Computed values

crystal	space group	case	theory	remark	result
ErTiGe	P4/nmm	(001) surface plane, 7.6 Å film	optPBE-vdW	-	D(E) averaged from about 0.2 eV below to about 0.2 eV above E_F 2.704 states/eV per atom; spin polarisation in the vicinity of the Fermi level -68.80 %; largest on-site spin moment 2.443 μ_B
SrLa2Sn2	P4/mbm	(100) surface plane, 4.5 Å film	HISS	-	D(E) averaged from about 0.2 eV below to about 0.2 eV above E_F 0.857 states/eV per atom
LaTe2S	Cmcm	sheet, 2 layers	rVV10	-	D(E) averaged from about 0.2 eV below to about 0.2 eV above E_F 0.187 states/eV per atom
Ba2Sr4Bi3O2	I4/mmm	(101) surface, 9.9 Å film	r2SCAN	-	D(E) averaged from about 0.2 eV below to about 0.2 eV above E_F 0.693 states/eV per atom
CaZn2GaSi	-	(100) film, about 8 Å thick (on the ordered crystal's own axes)	OFR2	doubtful	D(E) averaged from about 0.2 eV below to about 0.2 eV above E_F 0.302 states/eV per atom
Ca2MgPt2	-	(100) slab, about 9 Å thick, with Sr for the outermost Ca	r2SCAN	doubtful	D(E) averaged from about 0.2 eV below to about 0.2 eV above E_F 0.467 states/eV per atom
Ir2CoGe4	-	(110) slab, about 10 Å thick (on the ordered crystal's own axes)	HSE06	-	D(E) averaged from about 0.2 eV below to about 0.2 eV above E_F 0.382 states/eV per atom
YNi2Al2	I4/mmm	(100) surface plane, 6.0 Å film	LDA	doubtful	D(E) averaged from about 0.2 eV below to about 0.2 eV above E_F 0.776 states/eV per atom
Y3IrNi2Al3	P-62m	(10-10) surface plane, 18.1 Å film	LDA	-	D(E) averaged from about 0.2 eV below to about 0.2 eV above E_F 0.856 states/eV per atom
Ag7Cu2	R-3	(10-11) surface plane, 8.3 Å film	r2SCAN	-	D(E) averaged from about 0.2 eV below to about 0.2 eV above E_F 0.275 states/eV per atom
omega-phase titanium	-	(10-11) surface plane, 11.4 Å film	SG4	-	D(E) averaged from about 0.2 eV below to about 0.2 eV above E_F 1.458 states/eV per atom
La6SbBi5	C2/m	(010) surface plane, 13.9 Å film	HSE06	-	D(E) averaged from about 0.2 eV below to about 0.2 eV above E_F 0.144 states/eV per atom
LaPdCuSn2	P4/nmm	(100) surface plane, 6.7 Å film	HISS	-	D(E) averaged from about 0.2 eV below to about 0.2 eV above E_F 0.578 states/eV per atom
Ag4In	R-3m	(10-11) surface, 7.7 Å film	LDA	-	D(E) averaged from about 0.2 eV below to about 0.2 eV above E_F 0.345 states/eV per atom
NiAu2	C2/m	-	PBEsol	-	D(E) averaged from about 0.2 eV below to about 0.2 eV above E_F 0.828 states/eV per atom; spin polarisation in the vicinity of the Fermi level -39.28 %; G_H 40.68 GPa; Hill-averaged Young's modulus 113.7 GPa; largest on-site spin moment 0.298 μ_B; VRH Poisson's ratio 0.398
Zr3CoGe2	Pnma	(001) surface plane, 10.4 Å film	PBEsol	-	D(E) averaged from about 0.2 eV below to about 0.2 eV above E_F 0.827 states/eV per atom
HfTi2Sb	-	(001) slab, about 8 Å thick (on the ordered crystal's own axes), with Nb for the outermost Ti	HISS	-	D(E) averaged from about 0.2 eV below to about 0.2 eV above E_F 0.663 states/eV per atom
YCu2Ga2	P4/nmm	(100) surface, 8.1 Å film	HSE06	doubtful	D(E) averaged from about 0.2 eV below to about 0.2 eV above E_F 0.354 states/eV per atom
TiVGe	I4/mmm	(001) surface, 13.8 Å film	r2SCAN	-	D(E) averaged from about 0.2 eV below to about 0.2 eV above E_F 0.703 states/eV per atom
YFeGe	I4/mmm	-	LDA	-	D(E) averaged from about 0.2 eV below to about 0.2 eV above E_F 0.555 states/eV per atom; largest on-site spin moment 0.001 μ_B; spin polarisation in the vicinity of the Fermi level -28.67 %
Pd2Te2SeS	P3m1	atomically thin sheet, 2 layers	LDA	-	D(E) averaged from about 0.2 eV below to about 0.2 eV above E_F 0.427 states/eV per atom
Ca2GaAl2	C2/m	(010) surface plane, 8.9 Å film	HSE03	-	D(E) averaged from about 0.2 eV below to about 0.2 eV above E_F 0.504 states/eV per atom
Nb8Ir	I4/mmm	(100) surface, 9.7 Å film	r2SCAN+SOC	-	D(E) averaged from about 0.2 eV below to about 0.2 eV above E_F 1.051 states/eV per atom
Ti2WAl	Fm-3m	(110) surface, 6.7 Å film	AM05	-	D(E) averaged from about 0.2 eV below to about 0.2 eV above E_F 1.108 states/eV per atom
MoNiCu2	P4mm	(110) surface plane, 9.1 Å film	MS-PBEl	-	D(E) averaged from about 0.2 eV below to about 0.2 eV above E_F 0.766 states/eV per atom
Au5In2Sb2	P-3m1	(11-20) surface plane, 8.2 Å film	PBEsol	-	D(E) averaged from about 0.2 eV below to about 0.2 eV above E_F 0.455 states/eV per atom
LaAg2Zn2	I4/mmm	(100) surface plane, 8.5 Å film	HSE06	doubtful	D(E) averaged from about 0.2 eV below to about 0.2 eV above E_F 0.475 states/eV per atom
Hf2Nb2Zn	I4/mmm	(110) surface plane, 7.0 Å film	vdW-DF2	-	D(E) averaged from about 0.2 eV below to about 0.2 eV above E_F 1.159 states/eV per atom
Mn4CoAl5	P4/mmm	(110) surface plane, 5.8 Å film	HSE06	-	D(E) averaged from about 0.2 eV below to about 0.2 eV above E_F 0.269 states/eV per atom; spin polarisation in the vicinity of the Fermi level -12.83 %; largest on-site spin moment 4.142 μ_B
Pd2Au3In2	-	(100) slab, about 9 Å thick (on the ordered crystal's own axes), with Ag for the outermost Pd	r2SCAN	doubtful	D(E) averaged from about 0.2 eV below to about 0.2 eV above E_F 0.364 states/eV per atom
Ru3CuAl2	P-3m1	(11-20) surface plane, 8.4 Å film	HSE06	-	D(E) averaged from about 0.2 eV below to about 0.2 eV above E_F 0.669 states/eV per atom
V2Fe	P-3m1	-	HSE06	-	D(E) averaged from about 0.2 eV below to about 0.2 eV above E_F 0.255 states/eV per atom